Simulation summary

When a defect pair of a substitutional Li impurity at the Al site and a substitutional Hf impurity at the Al site (LiAl–HfAl) in wurtzite aluminum nitride (P63mc, #186) (charge 0, spin 1/2, about C1 symmetry, nucleus: Al with 4 N at 1.87 to 1.89 Å, 1.89 Å from the atom with the most spin, the lower in isotropic coupling's size of 2 such) is calculated with PBEsol on HSE06 geometries (remark: the isotropic part lacks core polarization), the isotropic ²⁷Al HFCC is -21.5 MHz and the ²⁷Al anisotropic hyperfine constant b (A∥ = a + 2b) is 0.86 MHz.
When a defect pair of a substitutional Si impurity at the Al site and a substitutional Hf impurity at the Al site (SiAl–HfAl) in alpha-aluminum oxide (charge +1, spin 1/2, about C3 symmetry, nucleus: Al with 6 O at 1.80 to 2.10 Å, 2.94 Å from the atom with the most spin, mean of 3 alike) is calculated with DD-PBE0 on HSE06 geometries (remark: this charge is never the stable one; the isotropic part lacks core polarization), the isotropic ²⁷Al HFCC is -3.11 MHz and the ²⁷Al anisotropic hyperfine constant b (A∥ = a + 2b) is 0.58 MHz.